Calculated properties

non-crystalline In-Zn oxide of metal composition In:Zn = 1:1, In atom (bonded to 5 O and 1 H; to 6 O without the defect; 2.00 Å from the defect) at an O vacancy holding one H (charge -1; as H on metal; the missing O was bonded to 3 In and 1 Zn; nearest metals In at 1.7 Å, In at 2.3 Å, In at 2.5 Å, In at 2.5 Å and Zn at 3.5 Å)
functional: HSE06 on r2SCAN geometries
remark: such values missed their lab check, which had only other elements; a learned potential made the glass; it may ionize in a larger cell; metals trap two of the electrons, and in HSE06 such forms are almost never as stable as charge +1
¹¹⁵In quadrupolar coupling constant C_Q: 130 MHz

amorphous In-Ga oxide (In:Ga = 3:1), In atom (bonded to 5 O; 3.41 Å from the defect) at an O vacancy (charge +2; the missing O was bonded to 1 In and 2 Ga; nearest metals Ga at 2.1 Å, In at 2.3 Å, Ga at 2.8 Å, In at 3.4 Å and Ga at 3.4 Å)
functional: HSE06 on r2SCAN geometries
remark: such values missed their lab check, which had only other elements; a learned potential made the glass; includes a lasting rearrangement of the glass
¹¹⁵In quadrupolar coupling constant C_Q: -151 MHz

amorphous 4:1:1 indium-gallium-zinc oxide, In atom (with a share of the trapped electrons; neighbours O at 2.25, 2.25, 2.30 and 2.39 Å; nearest metal In at 3.01 Å; 3.86 Å from the defect) at interstitial H (charge -1; as a hydroxyl; nearest metals Ga at 2.5 Å, Zn at 2.7 Å, In at 2.7 Å, Zn at 3.1 Å and In at 3.2 Å)
functional: HSE06 on r2SCAN geometries
remark: such values missed their lab check, which had only other elements; a learned potential made the glass; it may ionize in a larger cell; metals trap two of the electrons, and in HSE06 such forms are almost never as stable as charge +1
¹¹⁵In quadrupolar coupling constant C_Q: 185 MHz
ηQ: 0.82

amorphous 1:1:4 indium-gallium-zinc oxide, In atom (bonded to 5 O; 3.40 Å from the defect) at interstitial H (charge -1; as H on metal; nearest metals Ga at 1.6 Å, In at 2.2 Å, Zn at 2.5 Å, In at 3.4 Å and Ga at 3.5 Å)
functional: LAK on r2SCAN geometries
remark: such values missed their lab check, which had only other elements; a learned potential made the glass; usually not the lowest form at this charge; includes a lasting rearrangement of the glass
¹¹⁵In quadrupolar coupling constant C_Q: 224 MHz

non-crystalline In-Zn oxide of metal composition In:Zn = 1:3, In atom (bonded to 6 O; 3.00 Å from the defect) at interstitial H (charge -1; as a hydroxyl; nearest metals In at 2.4 Å, Zn at 2.5 Å, Zn at 2.6 Å, Zn at 2.8 Å and Zn at 2.9 Å)
functional: DFT-r2SCAN
remark: such values missed their lab check, which had only other elements; a learned potential made the glass; it may ionize in a larger cell; metals trap two of the electrons, and in HSE06 such forms are almost never as stable as charge +1; includes a lasting rearrangement of the glass
¹¹⁵In quadrupolar coupling constant C_Q: 172 MHz
ηQ: 0.22

amorphous-phase In₂O₃, In atom (bonded to 5 O and 1 H; to 6 O without the defect; 2.06 Å from the defect) at an O vacancy holding one H (charge +1; as H on metal; the missing O was bonded to 4 In; nearest metals In at 1.9 Å, In at 2.2 Å, In at 2.3 Å, In at 2.5 Å and In at 3.7 Å)
functional: DFT-r2SCAN
remark: such values missed their lab check, which had only other elements; a learned potential made the glass
¹¹⁵In quadrupolar coupling constant C_Q: 341 MHz
ηQ: 0.50

amorphous In-Ga-Zn oxide (In:Ga:Zn = 5:1:3), In atom (bonded to 6 O; 3.83 Å from the defect) at an O vacancy (charge 0; the missing O was bonded to 2 In, 1 Ga and 1 Zn; nearest metals In at 1.6 Å, In at 2.0 Å, Zn at 2.5 Å, Ga at 2.8 Å and Zn at 3.6 Å)
functional: DFT-r2SCAN
remark: such values missed their lab check, which had only other elements; a learned potential made the glass; the sign means little, as η is near 1
¹¹⁵In quadrupolar coupling constant C_Q: 132 MHz
ηQ: 0.95

amorphous-phase InGaZnO₄, In atom (bonded to 4 O; to 5 O without the defect; 2.70 Å from the defect) at interstitial H (charge -1; as a hydroxyl; nearest metals Zn at 2.6 Å, Ga at 2.7 Å, In at 2.7 Å, Zn at 2.8 Å and Ga at 2.8 Å)
functional: DFT-r2SCAN
remark: such values missed their lab check, which had only other elements; a learned potential made the glass; metals trap two of the electrons, and in HSE06 such forms are almost never as stable as charge +1
¹¹⁵In quadrupolar coupling constant C_Q: -229 MHz
ηQ: 0.54

amorphous 10:1:1 indium-gallium-zinc oxide, In atom (bonded to 6 O at 2.12 to 2.36 Å), defect-free, quenched sample 4
functional: r2SCAN with semicore states
remark: such values missed their lab check, which had only other elements; a learned potential made the glass; the sign means little, as η is near 1
¹¹⁵In quadrupolar coupling constant C_Q: -176 MHz

amorphous 2:1:1 indium-gallium-zinc oxide, In atom (bonded to 6 O; 3.70 Å from the defect) at an O vacancy holding two H (charge +2; as one H on metal and a hydroxyl; the missing O was bonded to 1 In, 1 Ga and 2 Zn; nearest metals In at 1.8 Å, Zn at 2.0 Å, Zn at 2.2 Å, Ga at 2.4 Å and Zn at 3.6 Å)
functional: DFT-r2SCAN
remark: such values missed their lab check, which had only other elements; a learned potential made the glass
¹¹⁵In quadrupolar coupling constant C_Q: -350 MHz
ηQ: 0.65

amorphous In-Zn oxide (In:Zn = 5:1), In atom (bonded to 7 O; to 6 O without the defect; 3.97 Å from the defect) at an O vacancy holding two H (charge +2; as one H on metal and a hydroxyl; the missing O was bonded to 3 In; nearest metals In at 2.1 Å, In at 2.1 Å, In at 2.3 Å, In at 3.4 Å and In at 3.6 Å)
functional: DFT-r2SCAN
remark: such values missed their lab check, which had only other elements; a learned potential made the glass; includes a lasting rearrangement of the glass
¹¹⁵In quadrupolar coupling constant C_Q: 114 MHz
ηQ: 0.74

amorphous 3:1:1 indium-gallium-zinc oxide, In atom (bonded to 5 O; 3.97 Å from the defect) at an O vacancy holding one H (charge -1; as H on metal; the missing O was bonded to 3 In and 1 Ga; nearest metals Ga at 1.4 Å, In at 2.0 Å, In at 2.5 Å, In at 3.6 Å and Ga at 3.9 Å)
functional: HSE06 on r2SCAN geometries
remark: such values missed their lab check, which had only other elements; a learned potential made the glass; metals trap two of the electrons, and in HSE06 such forms are almost never as stable as charge +1
¹¹⁵In quadrupolar coupling constant C_Q: 161 MHz

non-crystalline In-Ga oxide of metal composition In:Ga = 1:2, In atom (with a share of the trapped electrons; neighbours O at 2.10, 2.17, 2.18, 2.23 and 2.38 Å; nearest metal Ga at 3.06 Å; 2.55 Å from the defect) at interstitial H (charge -1; as a hydroxyl; nearest metals Ga at 2.5 Å, In at 2.6 Å, Ga at 2.7 Å, In at 2.7 Å and In at 3.5 Å)
functional: HSE06 on r2SCAN geometries
remark: such values missed their lab check, which had only other elements; a learned potential made the glass; metals trap two of the electrons, and in HSE06 such forms are almost never as stable as charge +1; includes a lasting rearrangement of the glass
¹¹⁵In quadrupolar coupling constant C_Q: -156 MHz
ηQ: 0.70

non-crystalline In-Zn oxide of metal composition In:Zn = 1:2, In atom (bonded to 6 O; 3.63 Å from the defect) at an O vacancy holding two H (charge +2; as one H on metal and a hydroxyl; the missing O was bonded to 2 In and 2 Zn; nearest metals Zn at 1.9 Å, In at 2.0 Å, In at 2.3 Å, Zn at 3.0 Å and Zn at 3.5 Å)
functional: DFT-r2SCAN
remark: such values missed their lab check, which had only other elements; a learned potential made the glass
¹¹⁵In quadrupolar coupling constant C_Q: -169 MHz
ηQ: 0.62

amorphous 1:4:1 indium-gallium-zinc oxide, In atom (bonded to 6 O; 3.96 Å from the defect) at an O vacancy holding one H (charge +1; as H on metal; the missing O was bonded to 1 In and 2 Ga; nearest metals Ga at 1.7 Å, Ga at 1.9 Å, In at 2.2 Å, Ga at 3.4 Å and In at 3.4 Å)
functional: HSE06 on r2SCAN geometries
remark: such values missed their lab check, which had only other elements; a learned potential made the glass
¹¹⁵In quadrupolar coupling constant C_Q: -137 MHz

amorphous 1:2:1 indium-gallium-zinc oxide, In atom (bonded to 6 O; 3.52 Å from the defect) at an O vacancy holding one H (charge -1; as H on metal; the missing O was bonded to 1 Ga and 3 Zn; nearest metals Zn at 1.7 Å, Zn at 1.8 Å, Zn at 2.3 Å, Ga at 2.8 Å and In at 3.5 Å)
functional: HSE06 on r2SCAN geometries
remark: such values missed their lab check, which had only other elements; a learned potential made the glass; metals trap two of the electrons, and in HSE06 such forms are almost never as stable as charge +1
¹¹⁵In quadrupolar coupling constant C_Q: 147 MHz

non-crystalline In-Ga oxide of metal composition In:Ga = 1:1, In atom (bonded to 4 O; to 5 O without the defect; 2.25 Å from the defect) at an O vacancy holding two H (charge +2; as one H on metal and a hydroxyl; the missing O was bonded to 2 In and 1 Ga; nearest metals Ga at 1.9 Å, In at 2.3 Å, In at 2.3 Å, Ga at 3.6 Å and In at 3.7 Å)
functional: LAK on r2SCAN geometries
remark: such values missed their lab check, which had only other elements; a learned potential made the glass
¹¹⁵In quadrupolar coupling constant C_Q: -236 MHz

non-crystalline In-Ga oxide of metal composition In:Ga = 2:1, In atom (bonded to 6 O; 3.76 Å from the defect) at interstitial H (charge -1; as H on metal; nearest metals In at 1.8 Å, In at 2.2 Å, Ga at 2.3 Å, In at 2.6 Å and Ga at 3.5 Å)
functional: DFT-r2SCAN
remark: such values missed their lab check, which had only other elements; a learned potential made the glass; usually not the lowest form at this charge
¹¹⁵In quadrupolar coupling constant C_Q: 279 MHz
ηQ: 0.41

amorphous In-Ga-Zn oxide (In:Ga:Zn = 5:1:6), In atom (bonded to 6 O at 2.19 to 2.42 Å), defect-free, quenched sample 3
functional: DFT-r2SCAN
remark: such values missed their lab check, which had only other elements; a learned potential made the glass
¹¹⁵In quadrupolar coupling constant C_Q: 108 MHz
ηQ: 0.84

amorphous In-Ga-Zn oxide (In:Ga:Zn = 1:3:2), In atom (bonded to 6 O; 3.35 Å from the defect) at interstitial H (charge -1; as a hydroxyl; nearest metals Zn at 2.6 Å, Ga at 2.6 Å, Ga at 2.7 Å, In at 3.3 Å and In at 3.3 Å)
functional: LAK on r2SCAN geometries
remark: such values missed their lab check, which had only other elements; a learned potential made the glass; metals trap two of the electrons, and in HSE06 such forms are almost never as stable as charge +1
¹¹⁵In quadrupolar coupling constant C_Q: 301 MHz

amorphous 2:2:1 indium-gallium-zinc oxide, In atom (bonded to 6 O at 2.11 to 2.24 Å), defect-free, quenched sample 2
functional: HSE06 on r2SCAN geometries
remark: such values missed their lab check, which had only other elements; a learned potential made the glass
¹¹⁵In quadrupolar coupling constant C_Q: 143 MHz